Computed values

Crystal, Case, Functional, Remark, Total integrated IR intensity of their stretching bands before the step (out-of-plane polarization) [km/mol]
α-cristobalite SiO2(101) surface with 4.9 single silanol groups per nm², "those unreacted O-H bonds that were held in place (5 per cell) around the step O-H* + Ir(EtCp)(cod) → O-Ir(cod)* + EtCpH (cod = 1,5-cyclooctadiene), supercell cross-section 1.6 nm²", finite-field PBEsol, not checked against measurements; another conformer than in r2SCAN+rVV10; each bond is taken as a local mode, 35